formula & symmetry & method & net spin moment [Bohr magnetons per atom] \\
\hline
La2AuSi2 & C2/m, monoclinic & DFT-r2SCAN & 0.00 \\
Cs2In6Ge3Te14 & P-3m1, trigonal & r2SCAN+rVV10 & 0.00 \\
CsLi2Zn10Al3 & P-62m & r2SCAN+rVV10 & 0.00 \\
PbSb2O6-type calcium metaantimonate & P-31m, trigonal & PBE0 & 0.00 \\